Calculated properties

Task: estimate the PBEsol+D3 result for As7B6In (space group R3, no. 146).
Answer: hole mass (harmonic mean over directions) 0.242 m_e

Q: What does DFT-r2SCAN give for Bi2O6Ra (space group P-31m, no. 162)?
A: The hole mass (harmonic mean over directions) is 1.847 m_e, the shear modulus (Hill average) is 30.60 GPa, the Young's modulus (Hill average) is 80.75 GPa, the elastic constant C11 is 153.4 GPa and the elastic constant C12 is 82.67 GPa.

Task: estimate the TASK result for C10H34N4Li2O22P4 (space group P-1, no. 2) (remark: doubtful).
Answer: hole mass (harmonic mean over directions) 6.076 m_e

Q: What does DFT-PBEsol give for AlLuO3 (space group R3m, no. 160)?
A: The hole mass (harmonic mean over directions) is 0.862 m_e and the median energy of the optical transitions is 8.652 eV.